Simulation summary

r²SCAN+rVV10 run on C12H12Br3N2Sb (P-1) finished: hole mass (at 19° from b) = 3.5 m_e, hole mass (at 24° from [1−10]) = 6.6 m_e, hole mass (at 5° from the normal to the ab plane) = 27 m_e
r²SCAN+U+rVV10 run on TiCl3 (C2/c) finished: electron mass (at 13° from a) = 9.5 m_e, electron mass (at 13° from the normal to the ab plane) = 16 m_e
r2SCAN run on Nb2RhIr5 (Pbam) finished: reflectance (450 nm) = 66 %, reflectance (550 nm) = 62 %, reflectance (633 nm) = 63 %, reflectance (650 nm) = 62 %
r2SCAN run on Sr2IrGa3 (P63/mmc) finished: states at the Fermi level = 0.43 per eV per atom
r²SCAN+rVV10 run on C6H5N3OS (P21) finished: electrons per atom (filled shells, N 2p) = 3.4, band centre from the valence band top (filled shells, N 2p) = -4.31 eV, electrons per atom (filled shells, S 3p) = 3.5, band centre from the valence band top (filled shells, S 3p) = -3.83 eV
r2SCAN run on YbRh2 (Fd-3m) finished: mean interband ε2 from 800 to 2500 nm = 54
r2SCAN run on Hf2MnCo6 (Fmmm) finished: plasma frequency = 3.37 eV, rms Fermi velocity = 3.01 ×10⁵ m/s, resistivity times mean free path = 16.3 ×10⁻¹⁶ Ω m², lowest plasma frequency = 2.20 eV, highest plasma frequency = 3.92 eV, resistivity times mean free path along best axis = 13.4 ×10⁻¹⁶ Ω m²
r²SCAN+rVV10 run on CsAgCl4 (C2/c) finished: hole mass (along b) = 3.3 m_e, hole mass (at 19° from c) = 8.0 m_e, hole mass (at 19° from the normal to the bc plane) = 15 m_e